gaseous Ag(PF3), name: (trifluorophosphine)silver by ωB97M-V//ωB97X-D3(BJ) -> Ag 5s weight in the hole orbital created by vertical ionization 74 %, P 3s weight in the hole orbital created by vertical ionization 7 %, P 3p weight in the hole orbital created by vertical ionization 6 %, contribution from outside the free atoms' occupied shells to the orbital emptied by vertical ionisation 9 %, rms radius of the orbital vacated by ionization without geometry relaxation 2.0 angstrom
gaseous Ag(CO), name: carbonylsilver by ωB97M-V//ωB97X-D3(BJ) -> Ag 5s weight in the hole orbital created by vertical ionization 80 %, C 2p weight in the hole orbital created by vertical ionization 6 %, C 2s weight in the hole orbital created by vertical ionization 4 %, contribution from outside the free atoms' occupied shells to the orbital emptied by vertical ionisation 7 %, rms radius of the orbital vacated by ionization without geometry relaxation 2.0 angstrom